Simulation summary

At the r2SCAN+rVV10 level, the band of the Ge-Cl stretch of Cl bonded to Ge (one mode per cell) at the reacting site before the step GeH4(g) + Cl* → GeH3* + HCl(g) (at a surface Ge atom next to Si) on chlorine-terminated Si(001) 2×1 surface (cell area 2.4 nm²) shows a harmonic wavenumber of 399 cm⁻¹.
According to PBEsol, the band of the bend of OH bonded to Si (the 4th highest in wavenumber of 4 such; 4 modes per cell) at the reacting site before the step O-H* + HfCl4 → O-HfCl3* + HCl on a-SiO2 (4.1 OH/nm²) (cell area 1.5 nm²) (remark: such values missed their lab check in r2SCAN+rVV10; one small patch, and a learned potential made the glass) has an intensity-weighted mean harmonic frequency of 857 cm⁻¹.